First-principles data

Compound	Symmetry	Case	Functional	Remark	εs	measured
SrMgO2	P4/nmm	-	DFT (PBEsol)	-	21.8	-
Cs₂ZrBrCl₅	Cm, no. 8	-	DFT (r2SCAN)	-	7.3	-
Hf2SnPbO8	C2	-	DFT (r2SCAN)	-	36.8	-
ordered Al₀.₅In₀.₅O	I4mm, no. 107	-	r2SCAN+D4	-	9.2	-
FrKBrCl	P2/m, no. 10	-	DFT (r2SCAN)	-	5.8	-
CsK2BiF6	R3	at 3 GPa	DFT (r2SCAN)	-	5.9	-
CsVOBrCl₃	P1, no. 1	(100)-plane biaxial strain: +2%	DFT (r2SCAN)	doubtful	6.2	-
ZrTi₂Ni₃Si₃	P3m1, no. 156	(0001)-plane biaxial strain: +1.5%	DFT (r2SCAN)	doubtful	25.8	-
SrMgSe4	I222	-	DFT (PBEsol)	-	14.1	-
RbAsS2	Cc	+1% biaxial strain in the (010) plane	DFT (r2SCAN)	-	7.3	-
Cu₂ZnHfS₄	I-42m, no. 121	biaxially strained by +1.6% in the (001) plane, cell otherwise fixed	DFT (PBEsol)	doubtful	11.2	-
MgNaAgSnS₄	I-4, no. 82	+2.4% uniaxial deformation along [001]	DFT (r2SCAN)	-	7.2	-
Ga₆ScAlO₁₂	R-3, no. 148	-	DFT (r2SCAN)	-	20.9	-
KAlSbH	R3m, no. 160	(0001)-plane biaxial strain: -2%	DFT (PBEsol)	-	9.9	-
K₃Nb₂BiO₉	P-3m1, no. 164	-	DFT (PBEsol)	-	129.5	-
LiAg₂Sc₃O₆	C2/m, no. 12	-	DFT (r2SCAN)	-	13.3	-
ordered Al₀.₅Ga₀.₅N	R3m, no. 160	(0001)-plane biaxial strain: -1.6%	DFT (PBEsol)	-	9.1	-
tetragonal barium peroxide	I4/mmm, no. 139	under +1.2% shear between [001] and [110]	DFT (r2SCAN)	-	14.0	unstrained BaO2 (I4/mmm): static permittivity 10.7 (298 K, at 2 MHz)
zinc metasilicate (ZnSiO₃)	R3c, no. 161	-	r2SCAN+D3(BJ)-ATM	-	24.8	-
cubic diamond (carbon)	-	under +2.25% shear between [001] and [110]	r2SCAN+D3(BJ)-ATM	-	5.8	C (diamond, Fd-3m): static permittivity 5.5 (undoped)
ceria (CeO2)	Fm-3m	-	LDA+U	-	21.9	static permittivity 22 (ceramic)
KTaO₂	P6₃/mmc, no. 194	-	DFT (PBEsol)	doubtful	11.2	-
aluminum tetraoxycarbide (Al₄CO₄)	Cmc2₁, no. 36	+2% uniaxial deformation along [010]	r2SCAN+D3(BJ)-ATM	-	5.9	-
BaAu2O4	I41/a	-1.2% uniaxial strain along [001]	r2SCAN+D3(BJ)-ATM	-	9.9	-